First-principles data

AlH(CH3) adsorbed on Al/Rh-terminated RhAl(110) precovered with 7.9 CH3 per nm² (1.01 nm² cell) was studied in rev-vdW-DF2 (remark: the surface itself rearranges; the layer rearranges into a higher form than its reference, and a lower one may exist), where its shortest Al–Rh bond length between adsorbate and surface equals 2.39 Å, its nearest-neighbour distance from adsorbate Al to surface Al equals 2.92 Å, its shortest H–Rh bond length between adsorbate and surface equals 1.65 Å, its intra-adsorbate Al–C bond length equals 1.96 Å, its intra-adsorbate C–H bond length equals 1.10 Å and its intra-adsorbate Al–H bond length equals 1.89 Å.